Simulation summary

compound & symmetry & system & method & result \\
\hline
CaAl$_2$O$_4$ (monocalcium aluminate) & P2$_1$/m & - & r²SCAN & lattice contribution to the thermal conductivity at 600 K, maximized over direction (Boltzmann equation, r2SCAN functional) 10.79 W/m-K \\
yttrium scandium oxide Y$_3$ScO$_6$ & R$\bar{3}$ & - & r²SCAN & lattice contribution to the thermal conductivity at 600 K, maximized over direction (Boltzmann equation, r2SCAN functional) 6.17 W/m-K \\
chalcopyrite CdSiAs2 & I-42d & temperature: 600 & r2SCAN+rVV10 & lattice contribution to the thermal conductivity at 600 K, maximized over direction (Boltzmann equation, r2SCAN functional) 3.39 W/m-K; isotopically pure average lattice thermal conductivity at 600 K (r2SCAN, BTE) 3.27 W/m-K; proportion of heat-carrying phonon scattering due to four-phonon interactions in an r2SCAN BTE calculation at 600 K 24.8 %; κ-weighted median phonon MFP (r2SCAN, BTE, 600 K) 85.7 nm; r2SCAN-BTE κ$_l$ ∥ a at 600 K 3.39 W/m-K; phonon thermal conductivity along b at 600 K from r²SCAN Boltzmann transport calculations 3.39 W/m-K \\
tetragonal lanthanum vanadate & I4$_1$/amd & - & r²SCAN & lattice contribution to the thermal conductivity at 600 K, maximized over direction (Boltzmann equation, r2SCAN functional) 5.01 W/m-K \\
ZrSiO$_4$ (zirconium silicate) & I4$_1$/amd & - & r²SCAN & lattice contribution to the thermal conductivity at 600 K, maximized over direction (Boltzmann equation, r2SCAN functional) 11.40 W/m-K \\
Al5Sb3Te3 & Pmm2 & temperature: 600 & r2SCAN+rVV10 & lattice contribution to the thermal conductivity at 600 K, maximized over direction (Boltzmann equation, r2SCAN functional) 5.32 W/m-K; isotopically pure average lattice thermal conductivity at 600 K (r2SCAN, BTE) 3.65 W/m-K; proportion of heat-carrying phonon scattering due to four-phonon interactions in an r2SCAN BTE calculation at 600 K 27.4 %; κ-weighted median phonon MFP (r2SCAN, BTE, 600 K) 22.9 nm; r2SCAN-BTE κ$_l$ ∥ a at 600 K 5.32 W/m-K; phonon thermal conductivity along b at 600 K from r²SCAN Boltzmann transport calculations 2.41 W/m-K \\
chalcopyrite BeSiAs2 & I-42d & temperature: 600 & r²SCAN & lattice contribution to the thermal conductivity at 600 K, maximized over direction (Boltzmann equation, r2SCAN functional) 49.33 W/m-K; isotopically pure average lattice thermal conductivity at 600 K (r2SCAN, BTE) 49.02 W/m-K; proportion of heat-carrying phonon scattering due to four-phonon interactions in an r2SCAN BTE calculation at 600 K 22.12 %; κ-weighted median phonon MFP (r2SCAN, BTE, 600 K) 186.2 nm; r2SCAN-BTE κ$_l$ ∥ a at 600 K 48.63 W/m-K; phonon thermal conductivity along b at 600 K from r²SCAN Boltzmann transport calculations 48.63 W/m-K \\